First-principles data

When the (110) face of SrBa2SeO6 (#225) (5.9 Å thick layer) is calculated with BLYP, the IP is 3.44 eV.
We ran HISS on a sheet of TiP2O6F2 (P-3m1) (2 layers) and found that its IP is 9.84 eV.
We ran DFT-HSE06 on an isolated sheet of PdSeO3 (remark: doubtful: it relaxed to a cell whose proportions differ from the given one's by over 8%) and found that its IP is 6.33 eV.
We ran DFT-r2SCAN on the (010) surface of Ga2NP (Cm) (7.0 Å film) and found that its IP is 5.18 eV.
When the (110) face of TaKN2 (#122) (8.2 Å thick layer) is calculated with DFT-PBEsol, the IP is 3.55 eV.
We ran r2SCAN+rVV10 on the (100) face of Cd3Mg2Se2Te3 (#44) (8.9 Å thick layer) (remark: doubtful: the cells may differ in a second way, such as a distortion that only some of them made, so their differences needn't come from the stated change) and found that its IP is 5.76 eV.
When the (100) surface of KSnBr3 (Cmcm) (8.6 Å film) is calculated with DFT-r2SCAN, the IP is 5.11 eV.
We ran HISS on a sheet of MgSnO2 (Pmm2) (2 layers) (remark: doubtful) and found that its IP is 4.24 eV.
When the (100) face of Si3Ge2Sn (#119) (8.0 Å thick hydrogen-passivated film) is calculated with DFT-PBEsol, the IP is 4.32 eV.
We ran DFT-HSE06 on the (001) face of MgCaS2 (#63) (13.7 Å thick layer) and found that its IP is 5.74 eV.
We ran r2SCAN+rVV10 on the (10-10) face of Pb3MgS2Se2 (#166) (4.7 Å thick layer) and found that its IP is 5.03 eV.
We ran DFT-PBEsol on the (100) face of CuLuO3 (#62) (12.2 Å thick layer) and found that its IP is 6.01 eV.